- LiYGa4 (P-6m2), r2SCAN structure: PBEsol G/A (ballistic) across (0001) 0.0863 ×10¹⁵ S/m², G/A (ballistic) across (10-10) 0.112 ×10¹⁵ S/m², G/A (ballistic) across (11-20) 0.113 ×10¹⁵ S/m², G/A (ballistic) across (10-11) 0.109 ×10¹⁵ S/m²
- a-Si2N2O (1.7 NH2 nm⁻², 3.4 OH nm⁻², 3.4 NH nm⁻²), etch step (*NH)2(*O)SiF + HF(g) + H2O(g) → (*NH)(*O)SiF2 + *NH2 + H2O(g) (HF breaking the Si-N back bond, with H2O as the proton's relay), at the Si that starts bonded to F at 1.59, O at 1.64, N at 1.69 and N at 1.71 Å, whose 1.71 Å bond breaks, 1.18 nm² cell: RPBE//r2SCAN+rVV10 (remark: not checked against measurements; its edge-sharing tetrahedra may be unusually reactive; one patch of a glass that a learned potential made; one site of one small amorphous model; the surface is metastable, as it has a lower form) ΔE (separated reactants → separated products) -0.72 eV, reaction energy ΔEr (free reactants to adsorbed products, desorption excluded) -0.90 eV, desorption energy of the gas-phase product 0.17 eV
- the gas-phase dissociative ionization e⁻ + PMe2(OSiMe3) → PMe2⁺ + OSiMe3 + 2 e⁻: r2SCAN-D4//ωB97X-D3(BJ) (remark: not checked against measurements) minimum energy thermochemically required for the reaction at 0 K 12.04 eV
- vanadium on W's site in free-standing monolayer WSe2 (2H) under 4% biaxial tension: HSE06 (remark: such sites, shapes and spins missed their lab check) distance from V to the nearest Se atom, charge state q = -1 2.53 angstrom, Bader charge of the V atom in charge state -1 1.33 e
- V_O defect in amorphous In-Ga-Zn oxide, In/Ga/Zn = 2/1/1, 171-atom sample no. 5: HSE06 (remark: a learned potential made the glass; not checked against measurements) Em (long-range, from the deepest site), q = +2 1.46 eV
- Hf4CuSi4 (C2/m), r2SCAN structure, axes b < c < a: r2SCAN + Boltzmann transport with a constant mean free path (remark: this method missed its lab check) orientation-averaged normal Hall coefficient at 295 K (low field, negative for n-type conduction) 6.70 ×10⁻¹⁰ m³/C
- CuI + N2H4 → Cu(NH2NH) + HI (gas-phase protonolysis): ωB97X-D3(BJ) change in entropy from reactants to products at 298 K and 1 bar 4.8 J/(mol K), ZPE correction to ΔH_rxn -17.1 kJ mol⁻¹
- bare C54-TiSi2(001), reaction [C6H6N]* + MoO2Cl2 → Cl* + [C6H6N]MoO2Cl* at a full inhibitor layer of aniline (bound by aniline → C6H6N* + H*; 4.5 per nm²), 1.57 nm² cell, gas at 10 Pa: transition-state theory on r2SCAN+rVV10 (remark: not checked against measurements; from a constrained structure, not a true saddle; the slab has a lower form; the top may be a constrained point on the way into the layer; with estimated vibrations) log10 of the net rate per site in s⁻¹ at 250 °C, ignoring competing reactions -8.4, log10 of the net rate per site in s⁻¹ at 400 °C, ignoring competing reactions -6.7, log10 of the net rate per site in s⁻¹ at 550 °C, ignoring competing reactions -5.5
- unmodified gold (111), ordered monolayer of the alkyne C20H38 (R-C≡CH → RCC* + ½ H2, R = octadecyl), 3.92 molecules per nm², 2 per cell: optB88-vdW on rev-vdW-DF2 geometries (remark: this kind of calculation missed its lab check; such changes were mostly too negative; noisy by about 0.05 eV; without the herringbone reconstruction) Φ_coated − Φ_uncoated -1.89 eV
- amorphous GaZnO_x (Ga/Zn = 1/1), Ga atom (neighbours O at 1.81, 1.84, 1.88 and 1.90 Å; nearest metal Zn at 3.03 Å; 4.19 Å from the defect) at an O vacancy (charge +1; the missing O was bonded to 2 Ga and 1 Zn; nearest metals Ga at 1.6 Å, Ga at 1.8 Å, Zn at 2.5 Å, Ga at 3.0 Å and Zn at 3.3 Å): LAK on r2SCAN geometries (remark: not checked against measurements; a learned potential made the glass; the isotropic part lacks core polarization; this form is never the stable one in HSE06) isotropic hyperfine coupling a_iso of gallium-69 68.8 MHz, gallium-69 principal hyperfine value of least magnitude 63.9 MHz, intermediate-magnitude principal value of the ⁶⁹Ga hyperfine tensor 64.3 MHz, principal value of A(⁶⁹Ga) with the largest magnitude 78.0 MHz
- surface decomposition of SiClF3* to SiClF2* + F* on the Si termination of Mo3Si(110): r2SCAN+rVV10//rev-vdW-DF2 (remark: the same calculation in rev-vdW-DF2 missed its lab check) ETS − EIS, with the adsorbed reactant as initial state 0.77 eV, transition-state energy referenced to the vapor-phase reactant 0.43 eV
- interstitial H in amorphous In-Ga-Zn oxide (In:Ga:Zn = 1:3:6), 154-atom sample no. 2: DD-PBE0 + transition-state theory with r2SCAN prefactors (remark: a learned potential made the glass; the activation energy is too high, to judge by measurements) trap-limited defect diffusivity at 100 °C as log10(D in cm²/s), EF at the CBM, trapping in charge state -1 -19.1, trap-limited defect diffusivity at 200 °C as log10(D in cm²/s), EF at the CBM, trapping in charge state -1 -15.2, trap-limited defect diffusivity at 300 °C as log10(D in cm²/s), EF at the CBM, trapping in charge state -1 -12.7, trap-limited defect diffusivity at 400 °C as log10(D in cm²/s), EF at the CBM, trapping in charge state -1 -11.0
- InP (indium(III) phosphide), Pt dopant on an In site (PtIn): r2SCAN+rVV10 shortest Pt–P separation, defect charge +1 2.31 angstrom, off-center distance of the Pt dopant, charge state +1 0.14 angstrom, shortest Pt–P separation, defect charge 0 2.34 angstrom, off-center distance of the Pt dopant, charge state 0 0.10 angstrom, shortest Pt–P separation, defect charge -2 2.33 angstrom, off-center distance of the Pt dopant, charge state -2 0.02 angstrom
- Al-terminated θ-CuAl2(110)/N/Al2-terminated θ-CuAl2(110) junction with 8.2 N atoms/nm², listed from the bottom up, close-packed rows parallel: r2SCAN + Landauer transport (remark: this method missed its lab check on sharp joins of pure metals; an idealized interface; a lower structure may exist) area-specific resistance 2.66 fΩ m², average reflection probability R 70.4 %, specific Landauer conductance (per unit area) 0.2647 ×10¹⁵ S/m²
- gaseous [GaH3]2, name: gallium trihydride dimer: ωB97M-V//ωB97X-D3(BJ) Ga 4p AO contribution to the excess-electron MO (rearranged anion) 64 %, H 1s AO contribution to the excess-electron MO (rearranged anion) 24 %, part of the additional electron's orbital in the structurally rearranged anion not attributable to the isolated atoms' occupied shells 10 %, root-mean-square radius of the orbital occupied by the excess electron in the rearranged anion 2.1 angstrom
- the gas-phase dissociative electron attachment e⁻ + InF2Br → InF2 + Br⁻: CCSD(T)//ωB97X-D3(BJ) (remark: not checked against measurements) minimum energy thermochemically required for the reaction at 0 K -0.11 eV
- amorphous InGaZnO4, O atom (bonded to 2 In, 1 Ga and 1 Zn; to 1 In, 1 Ga and 1 Zn without the defect; 2.45 Å from the defect) at an O vacancy (charge +2; the missing O was bonded to 3 In and 1 Zn; nearest metals In at 2.2 Å, In at 2.4 Å, Zn at 2.5 Å, In at 2.5 Å and Zn at 3.1 Å): HSE06 on r2SCAN geometries (remark: such values missed their lab check; a learned potential made the glass) NQCC C_Q for ¹⁷O -2.20 MHz
- Mo monovacancy in 4% biaxially tensile-strained freestanding single-layer 2H-MoS2: r2SCAN+rVV10 (remark: such values missed their lab check) (0/-) level relative to the valence band maximum 0.55 eV, (0/-) level's depth below the conduction band minimum 0.33 eV, ε(0/-1) − E_vac -5.35 eV, (-/2-) level relative to the valence band maximum 1.46 eV, (-/2-) level's depth below the conduction band minimum -0.58 eV, ε(-1/-2) − E_vac -4.45 eV
- gaseous SbO(OH)2, name: dihydroxooxoantimony: binary-encounter-Bethe (BEB) theory on Hartree-Fock orbitals with an ωB97M-V threshold (remark: not checked against measurements) maximum total electron ionization cross section σ_max 8.15 Å², incident electron energy at maximum ionization cross section 88 eV
- the gas-phase reaction AlH(CH3)Cl → AlH(CH3) + Cl: a collision-limit estimate on CCSD(T)//PBE0-D3(BJ) with Lindemann falloff (remark: not checked against measurements) common logarithm of an upper bound to k in s⁻¹ at 300 °C, N2 bath gas at 100 Pa -29.5
- surface decomposition of CH3CCH2* to CH2CCH2* + H* on the Si termination of NiSi2(111): r2SCAN+rVV10//rev-vdW-DF2 (remark: not checked against measurements) reaction energy at infinite separation of the adsorbed species -0.15 eV
- Si(111), with one H on each top Si atom, band of the bend of SiH bonded to three Si (2 modes per cell) at the reacting site before the step Si-H* + HfCl4 → Si-HfCl3* + HCl, 1.2 nm² cell: PBEsol (remark: not checked against measurements; rough, from few k-points) IR intensity per cell summed over both in-plane directions 620 km/mol
- organosilicate glass (SiCOH) with one methyl group to three Si (modelled as Si30C10O55H30), one Ne atom, at one cell's bottleneck, centred 2.05 Å from the nearest atom of the undisturbed glass, closest contact Ne to H 2.22 Å: PBE0-D3(BJ) on r2SCAN+rVV10 geometries (remark: not checked against measurements; the glass is a bond-switching model) permeation activation energy EP (maximum along the most favorable pathway through the glass, measured from the free gas) 0.02 eV, diffusion activation energy ED (maximum along the most favourable pathway through the glass, measured from the most stable site) 0.08 eV
- 2H-molybdenum(IV) selenide, La dopant on a Mo site (LaMo): r2SCAN+rVV10 Bader charge on La for defect charge state q = 0 1.52 e, Bader charge on La for defect charge state q = -1 1.49 e, Bader charge on La for defect charge state q = -2 1.46 e, Bader charge on La for defect charge state q = -3 1.43 e